reaction Rh(EtCp)(chd)(g) + 39/4 O2(g) → Rh(s) + C6H6(g) + 7 CO2(g) + 11/2 H2O(g), chd: 1,3-cyclohexadiene by rev-vdW-DF2 (remark: this method missed its lab check, putting depositions too far uphill) => ΔE_elec of reaction -40.76 eV, ΔrG at 200 °C, pi = 1 bar for every gas -42.31 eV, ΔrG at 300 °C, pi = 1 bar for every gas -42.67 eV, ΔrG at 400 °C, pi = 1 bar for every gas -43.04 eV
the reaction Ir(cod)Cp(g) + 35/4 CH3OH(g) → Ir(s) + 35/4 CO(g) + 13 CH4(g), cod: 1,5-cyclooctadiene by RPBE//rev-vdW-DF2 (remark: this method missed its lab check, putting depositions too far uphill) => ΔE_elec of reaction -3.66 eV, ΔrG at 200 °C, pi = 1 bar for every gas -13.20 eV, ΔrG at 300 °C, pi = 1 bar for every gas -14.90 eV, ΔrG at 400 °C, pi = 1 bar for every gas -16.60 eV
reaction MoOCl3(g) + Al(CH3)3(g) → Mo(s) + AlCl3(g) + CO(g) + 1/2 H2(g) + 2 CH4(g) by rev-vdW-DF2 (remark: this method missed its lab check, putting depositions too far uphill) => ΔE_elec of reaction -1.84 eV, ΔrG at 200 °C, pi = 1 bar for every gas -3.06 eV, ΔrG at 300 °C, pi = 1 bar for every gas -3.29 eV, ΔrG at 400 °C, pi = 1 bar for every gas -3.52 eV
the reaction Ru(C6H6)(tmm)(g) + 4 CH3CH2OH(g) → Ru(s) + 4 CH3CHO(g) + 5 C2H4(g), tmm: trimethylenemethane by rev-vdW-DF2 (remark: this method missed its lab check, putting depositions too far uphill) => ΔE_elec of reaction 3.05 eV, ΔrG at 200 °C, pi = 1 bar for every gas -0.92 eV, ΔrG at 300 °C, pi = 1 bar for every gas -1.63 eV, ΔrG at 400 °C, pi = 1 bar for every gas -2.33 eV
the reaction Ni(CH2CHCH2)2(g) + 2 SiH4(g) → NiSi2(s) + 2 CH3CHCH2(g) + 3 H2(g) by RPBE//rev-vdW-DF2 (remark: this method missed its lab check, putting depositions too far uphill) => ΔE_elec of reaction -2.64 eV, ΔrG at 200 °C, pi = 1 bar for every gas -3.75 eV, ΔrG at 300 °C, pi = 1 bar for every gas -3.99 eV, ΔrG at 400 °C, pi = 1 bar for every gas -4.24 eV
reaction MoOCl4(g) + 5 SiH4(g) → MoSi2(s) + 2 SiCl2(g) + SiO(g) + 10 H2(g) by r2SCAN+rVV10//rev-vdW-DF2 (remark: this method missed its lab check, putting depositions too far uphill) => ΔE_elec of reaction 0.77 eV, ΔrG at 200 °C, pi = 1 bar for every gas -3.62 eV, ΔrG at 300 °C, pi = 1 bar for every gas -4.45 eV, ΔrG at 400 °C, pi = 1 bar for every gas -5.29 eV
reaction Ti(CH3)Cl3(g) + 2 SiCl4(g) + 6 H2(g) → TiSi2(s) + CH4(g) + 11 HCl(g) by r2SCAN+rVV10//rev-vdW-DF2 (remark: this method missed its lab check, putting depositions too far uphill) => ΔE_elec of reaction 7.77 eV, ΔrG at 200 °C, pi = 1 bar for every gas 5.74 eV, ΔrG at 300 °C, pi = 1 bar for every gas 5.29 eV, ΔrG at 400 °C, pi = 1 bar for every gas 4.86 eV